Calculated properties

InAl5As6 (R3, #146), neutral In-on-Al antisite defect (In_Al) (site 3 of 3), 24-atom cell, chemical potentials of the pure elements
functional: DFT-PBEsol
defect formation energy: 0.63 eV

TiSi (Cmcm), (010) surface, 14.0 Å film
functional: DFT-PBEsol
density of states within about 0.2 eV of the Fermi level: 0.787 states/eV per atom

CaW2B6 (Immm, #71), neutral B vacancy (V_B) (3-fold site), periodic cell with 27 atoms
functional: DFT-PBEsol
density of states within about 0.4 eV of the Fermi level: 0.309 states/eV per atom

alpha-Nb2C (Pnma, #62), Ta substituting for Nb (Ta_Nb) (site 2 of 2), 1/16 substitution
functional: DFT-PBEsol
substitution energy: -0.11 eV